Simulation summary

compound; symmetry; system; theory; remark; substitutional energy [eV]
Mg2ScBiO6; R3; Hf substituting for Sc, 1 in 7; HSE06; doubtful: it includes the strain energy of another functional's geometry; 0.3
La2BiO2; I4/mmm; Cl substituting for O, 1 in 10; MS1; doubtful: it includes the strain energy of another functional's geometry; 3.6